Computed values

Compound; Symmetry; System; Theory; Remark; Result
rock salt NZr; Fm-3m; diffusion of the Ni_Zr-v_Zr complex, path: the lowest for long-range travel; RPBE; "a rival form or path lies close; not checked against measurements"; "ΔP_min, lowest principal value of the transition-state elastic dipole tensor less the orientational average of the ground-state one (P > 0 for expansion) 2.4 eV; middle principal value of the elastic dipole difference between the transition state and the orientational average of the ground state, positive for expansion 5.7 eV; largest eigenvalue of ΔP_ij = P_ij(saddle) − ⟨P_ij(ground state)⟩ averaged over orientations (positive for lattice expansion) 16.6 eV"
the reaction CHNH* → CNH* + H* on Al/Cu-terminated θ-CuAl2(101); -; -; harmonic transition-state theory on RPBE//rev-vdW-DF2; -; "log₁₀ of the forward rate constant k_f (s⁻¹) at 200 °C -3.6; log₁₀ of the forward rate constant k_f (s⁻¹) at 300 °C -0.7; log₁₀ of the forward rate constant k_f (s⁻¹) at 400 °C 1.4; log₁₀(k_−1/s⁻¹), reverse step, per site with θ = 1 for each reacting adsorbate, T = 300 °C 4.4"
Mo3Si; Pm-3n; Ni on Si's site, rich limits set by the pure elements or spontaneous vacancies, ignoring other compounds; DFT (r2SCAN); not checked against measurements; "solution energy of Ni under Mo-rich conditions, relative to bulk Ni -0.09 eV; solution energy of Ni under Si-rich conditions, relative to bulk Ni 1.24 eV"
bare monoclinic ZrO2(-111) substrate; -; ordered monolayer of the phosphonic acid C11H23O3P (R-PO(OH)2 → RPO3H* + H*, R = undec-10-enyl, H* on a surface anion), 4.51 molecules per nm², 2 per cell; optB88-vdW on rev-vdW-DF2 geometries; "this kind of calculation missed its lab check; such changes were mostly too negative; a proton has passed between the heads, so the equation gives their average form"; ΔΦ (vacuum level shift, no band bending) -0.79 eV
Ge(111), with one H on each top Ge atom; -; ordered monolayer of the alkene C8H8 (Ge-H* + R-CH=CH2 → Ge-CH2CH2R*, R = phenyl), 3.61 molecules per nm², 2 per cell; BEEF-vdW on rev-vdW-DF2 geometries; "this kind of calculation missed its lab check; such changes were mostly too negative"; ΔΦ (vacuum level shift, no band bending) -0.49 eV
rock salt MgO; -; substitutional Cd on the Mg site (Cd_Mg), charge +1, spin 1/2, about D2h symmetry, nucleus: Mg with 6 O at 2.06 to 2.15 Å, 2.15 Å from the atom with the most spin, mean of 4 alike; PBEsol on HSE06 geometries; the isotropic part lacks core polarization; "²⁵Mg isotropic hyperfine coupling constant 0.95 MHz; b(²⁵Mg) = (A∥ − a)/2 0.06 MHz"
the reaction Si3H8* → SiH3SiH2* + SiH3* on Si-terminated C54-TiSi2(111) precovered with 1.7 C6H6 per nm²; -; 1.82 nm² cell; r2SCAN+rVV10//rev-vdW-DF2; "the same calculation in rev-vdW-DF2 missed its lab check on clean surfaces' barriers; it binds differently on the clean surface; the clean surface's cell may differ in width"; coverage-induced shift of the transition-state energy from its clean-surface value, both relative to the gas phase 0.53 eV
HfO4Zr; Cmmm; substitutional Re on the Hf site (Re_Hf); r2SCAN with HSE06 band edges; "spin-orbit coupling matters here, and is left out; less sure for a partly filled d or f shell; the carriers may be the host's own; a charge may not be stable; the host's gap may be too narrow"; "(3-/2-) defect level above the top of the valence band 4.96 eV; (3-/2-) defect level below the bottom of the conduction band 0.33 eV"